{"compound": "out-diffusion of hydrogen at the (111) face of iridium", "system": "the most weakly bound atom of an adsorbed layer of 10.3 H atoms/nm² (6 per cell), with the others left on the surface, from its most stable site 2.15 to 4.3 Å deep to that up to 2.15 Å deep", "method": "RPBE on rescaled rev-vdW-DF2 geometries", "remark": "not checked against measurements; not the effective barrier, as the route passes a lower minimum that would trap the atom", "ETS − EIS without zero-point energy [eV]": 0.28}